MgS (P42/mnm) (-1% biaxial strain in the (110) plane) was studied in PBEsol+D3, where its computed energy gap equals 3.23 eV.
Within r2SCAN meta-GGA, Zn$_{3}$Ge$_{5}$ (#166) is found to have a D$_{calc}$ of 6.427 g cm⁻³, a mean nearest-neighbour distance of 2.668 Å, a unit-cell parameter a of 6.791 Å, a c of 10.86 Å and a ⟨d⟩ from the Ge site to its 6 NNs of 2.668 Å.
Al$_{4}$Ga$_{2}$PdY (#123) was studied in r2SCAN meta-GGA, where its computed energy gap equals 0.00 eV.
Ca4Ta2O9 (P63/m) was studied in r2SCAN meta-GGA (remark: without LO-TO splitting), where its ω$_{max}$(Γ) equals 822 cm^-1.
Within r2SCAN meta-GGA, Si$_{6}$GeC$_{5}$ (#157) (+3% shear strain between [1-100] and [0001]) is found to have a lowest zone-center optical phonon frequency (negative if imaginary) of 191.7 cm^-1.
Al$_{3}$NiRu$_{2}$ (#164) was studied in WC, where its density of states within about 0.2 eV of the Fermi energy equals 0.239 states/eV per atom.
Within r2SCAN meta-GGA, GaZn$_{2}$Nb (#123) (-2.25% uniaxial strain along [100]) is found to have a volume per atom of 14.8 Å³ per atom.
Within GGA-PBEsol, Zn$_{3}$CdS$_{4}$ (#160) (at 1.5 GPa) is found to have a lowest zone-center optical phonon frequency (negative if imaginary) of 39.38 cm^-1, an average high-frequency dielectric constant of 6.163, a long-wavelength index of refraction (isotropic average) of 2.482 and a birefringence Δn (n$_{e}$ − n$_{o}$) of 0.046.
Within mTASK, GaLiC (#216) is found to have a hole effective mass (harmonic mean over directions) of 0.253 m_e.
Pd$_{5}$TiSi$_{4}$ (#123) was studied in DFT-LDA, where its magnetization M equals 0.00 μ_B/atom.
Within GGA-PBEsol, CaSrNI (#186) is found to have an elastic stiffness constant C$_{33}$ of 92.69 GPa, an elastic stiffness constant C$_{44}$ of 27.50 GPa, a Poisson's ratio from the Hill-averaged bulk and shear moduli of 0.248, an aggregate compressional wave velocity V$_{P}$ of 4.462 km/s, a transverse elastic wave velocity in the polycrystal of 2.584 km/s and a θ$_{D}$ from elastic constants of 295.8 K.
Within r2SCAN meta-GGA, Nb6SbAl (Pm-3) (on the lattice of Nb6WAl) is found to have a computed energy gap of 0.00 eV.
AgAu2TlTiS4 (P-42m) was studied in vdW-DF-cx, where its volume per atom equals 24.4 Å³ per atom.
Zn$_{2}$SbBr (#115) was studied in GGA-PBEsol (remark: doubtful), where its hole effective mass (harmonic mean over directions) equals 0.318 m_e.
Within DFT-LDA, PdZnIn4 (P4/mmm) is found to have a density of states within about 0.2 eV of the Fermi energy of 0.381 states/eV per atom.
Within r2SCAN meta-GGA, Sn$_{2}$ZnBeAs$_{4}$ (#82) is found to have an electron band mass of 0.07 m_e.
Al$_{2}$LiNaSe$_{4}$ (#82) was studied in r2SCAN meta-GGA (remark: without LO-TO splitting), where its ω$_{max}$(Γ) equals 377 cm^-1.
Within r2SCAN meta-GGA, Sr2CdB2O6 (C2/m) is found to have an electron band mass of 0.46 m_e.
Within rVV10, TiV2S3Se3 (P3m1) is found to have a ΔE$_{f}$ of -0.96 eV atom⁻¹.
Within PBEsol+D3(BJ), HgMgS$_{2}$ (#160) is found to have a computed energy gap of 0.90 eV.
Within HSE06 hybrid DFT, Y$_{2}$Ga$_{2}$BN$_{5}$ (#44) (remark: without LO-TO splitting) is found to have an ω$_{max}$(Γ) of 853 cm^-1.
Within PET-OMat-S (machine-learned potential), SnZnZr$_{6}$ (#200) is found to have a lowest zone-center optical phonon frequency (negative if imaginary) of 97.21 cm^-1.
Within GGA-PBEsol, PtIrMo$_{4}$Nb$_{2}$ (#6) is found to have a θ$_{D}$ from elastic constants of 378.7 K.
Within HSE06 hybrid DFT, AlGa$_{3}$N$_{2}$P$_{2}$ (#35) (remark: without LO-TO splitting) is found to have an ω$_{max}$(Γ) of 558 cm^-1.